Computed values

At the HISS level, a C–K defect pair (C_O–K_i) in alpha-quartz silica (P3_221) (total magnetic moment 0 μB for q = +3 and 1 μB for q = +2) (remark: it has rearranged away from the named sites; the same atoms are lower as another defect; the pair isn't bound at some charges; an unsure charge correction; one vibration describes it poorly; such values missed their lab check) shows a Huang Rhys factor (charge +3, from the geometry of charge +2) of 100, an effective phonon energy (charge +3, along the +3/+2 configuration coordinate) of 18 meV, a Huang Rhys factor (charge +2, from the geometry of charge +3) of 65, an effective phonon energy (charge +2, along the +3/+2 configuration coordinate) of 33 meV and an emission width at 0 K (electron capture at charge +3) of 0.55 eV.

At the DD-r2SCAN level, a C–Na defect pair (C_Si–Na_i) in c-silicon (total magnetic moment 0 μB for q = +1 and 1 μB for q = 0) (remark: a lower electronic state was found; one charge is never the lowest (negative U); the pair isn't bound at some charges; one vibration describes it poorly; such values missed their lab check) shows a Huang Rhys factor (charge +1, from the geometry of charge 0) of 25, an effective phonon energy (charge +1, along the +1/0 configuration coordinate) of 39 meV and an effective phonon energy (charge 0, along the +1/0 configuration coordinate) of 18 meV.

According to DD-r2SCAN, a P–C defect pair (P_C–C_i) in 4H-silicon carbide (quasi-cubic (k) C site, total magnetic moment 0 μB for q = +3 and 1 μB for q = +2, metastable configuration for q = +3) (remark: it has rearranged away from the named sites; the pair isn't bound at some charges; one vibration describes it poorly; such values missed their lab check) has a Huang Rhys factor (charge +3, from the geometry of charge +2) of 17, an effective phonon energy (charge +3, along the +3/+2 configuration coordinate) of 41 meV, a Huang Rhys factor (charge +2, from the geometry of charge +3) of 12 and an effective phonon energy (charge +2, along the +3/+2 configuration coordinate) of 61 meV.

According to DD-r2SCAN, a N interstitial defect (N_i) in monoclinic zirconia (P2_1/c) (net spin moment: 0 μB for charge +1, 1 μB for charge 0, metastable defect configuration for charge +1) (remark: a lower electronic state was found; one charge is never the lowest (negative U); one vibration describes it poorly; from an extrapolated curve; such values missed their lab check) has a Huang Rhys factor (charge 0, from the geometry of charge +1) of 120.

According to r2SCAN meta-GGA, C on Ge's site next to C on Ge's site in diamond-cubic Ge (Fd-3m) (net spin 0 μB at charge 0 and 1 μB at charge -1) (remark: the pair isn't bound at some charges; one vibration describes it poorly; from an extrapolated curve; such values missed their lab check) has a Huang Rhys factor (charge 0, from the geometry of charge -1) of 7.6 and a Huang Rhys factor (charge -1, from the geometry of charge 0) of 49.

At the DD-r2SCAN level, F substituting for O (FO) in quartz-type germanium dioxide (net spin moment: 1 μB for charge 0, 0 μB for charge -1, metastable defect configuration for charge 0) (remark: one charge is never the lowest (negative U); it has rearranged away from the named sites; one vibration describes it poorly; such values missed their lab check) shows a Huang Rhys factor (charge 0, from the geometry of charge -1) of 140, an effective phonon energy (charge 0, along the 0/-1 configuration coordinate) of 17 meV, a Huang Rhys factor (charge -1, from the geometry of charge 0) of 89, an effective phonon energy (charge -1, along the 0/-1 configuration coordinate) of 26 meV and an emission width at 0 K (hole capture at charge -1) of 0.50 eV.

According to HSE06 hybrid DFT, a Sn–H defect pair (Sn_Hf–H_i) in monoclinic hafnium oxide (net spin moment: 1 μB for charge 0, 0 μB for charge -1, metastable defect configuration for charge 0) (remark: one charge is never the lowest (negative U); it has rearranged away from the named sites; one vibration describes it poorly; such values missed their lab check) has a Huang Rhys factor (charge 0, from the geometry of charge -1) of 48, an effective phonon energy (charge 0, along the 0/-1 configuration coordinate) of 29 meV, a Huang Rhys factor (charge -1, from the geometry of charge 0) of 46, an effective phonon energy (charge -1, along the 0/-1 configuration coordinate) of 39 meV and an emission width at 0 K (electron capture at charge 0) of 0.57 eV.

At the HISS level, a Sn–vacancy defect pair (SnGa–VAs) in ZB gallium arsenide (net spin moment: 1 μB for charge +1, 0 μB for charge 0, metastable defect configuration for charge +1) (remark: one charge is never the lowest (negative U); one vibration describes it poorly; such values missed their lab check) shows a Huang Rhys factor (charge +1, from the geometry of charge 0) of 59, an effective phonon energy (charge +1, along the +1/0 configuration coordinate) of 10 meV, a Huang Rhys factor (charge 0, from the geometry of charge +1) of 45, an effective phonon energy (charge 0, along the +1/0 configuration coordinate) of 14 meV, an emission width at 0 K (electron capture at charge +1) of 0.09 eV and an emission width at 0 K (hole capture at charge 0) of 0.11 eV.

According to r2SCAN meta-GGA, an In–vacancy defect pair (InZn–VO) in wurtzite zinc oxide (net spin moment: 0 μB for charge +3, 1 μB for charge +2, metastable defect configuration for charge +2) (remark: one charge is never the lowest (negative U); the pair isn't bound at some charges; one vibration describes it poorly; one charge would lose its carrier to a band; from an extrapolated curve; such values missed their lab check) has a Huang Rhys factor (charge +2, from the geometry of charge +3) of 83.